Simulation summary

Formula, Symmetry, Functional, Result
KFeUSe3, "Cmcm, no. 63", r²SCAN+rVV10, electronic density of states N(E_F) with SO coupling 0.32 per eV per atom
Li6GeI8, "Fm-3m, no. 225", r²SCAN, r2SCAN gap without SOC 2.87 eV
C24H28B2CaN16O2, "P-1, no. 2", r²SCAN+rVV10, principal EFG component V_zz at the Ca site -1.97 ×10²¹ V/m²; EFG asymmetry parameter η at the Ca site 0.77; size of the Ca NMR quadrupolar coupling C_Q 1.94 MHz; Ca NQR frequency ν_NQR (highest line) 0.391 MHz; principal EFG component V_zz at the B site -0.054 ×10²¹ V/m²; EFG asymmetry parameter η at the B site 0.68
Sc2Pd3Si4, "Cmce, no. 64", r²SCAN, distance between the nearest palladium and silicon atoms 2.42 Å; distance between the nearest scandium and silicon atoms 2.84 Å
Sc3Mg3PdAu2, "P-62m, no. 189", r²SCAN, V/N 19.8 Å^3/atom
Fr2TlAlH6, Fm-3m, HSE, "calculated minimum direct energy gap 2.74 eV; calculated SOC-corrected band gap 1.63 eV; calculated direct gap E_g,dir with spin-orbit coupling included 2.13 eV"
LiTlRuCl6, P312, r²SCAN+rVV10, ΔE to next VB (same spin) 0.45 eV
Fr3ZnF6, "Fm-3m, no. 225", HSE, calculated minimum direct energy gap 0.43 eV
CoO2 (cobalt(IV) oxide), "Pbcn, no. 60", r²SCAN+U, average QTAIM atomic volume of Co 6.7 Å^3; average QTAIM atomic volume of O 9.3 Å^3
Ni5Cu2Al, "Pbam, no. 55", r²SCAN, N_3d(E_F) of Ni in states/(eV·Ni atom) 0.82; N_3d(E_F) of Cu in states/(eV·Cu atom) 0.19; N_3p(E_F) of Al in states/(eV·Al atom) 0.26
Cs3KCd2Br8, "P-3m1, no. 164", r²SCAN+rVV10, electron density-of-states effective mass 0.41 m0; effective conduction band density of states (300 K) 6.5e+18 per cm³; E_CB2 − E_CB1 0.80 eV; hole eff. mass 3.3 m0; valence band DOS mass 4.8 m0; N_V (300 K) 2.7e+20 per cm³
La2Pt4Ge3Bi, "P-4m2, no. 115", r²SCAN, R(450 nm) 41 %; R(550 nm) 45 %; R(633 nm) 51 %; R(650 nm) 52 %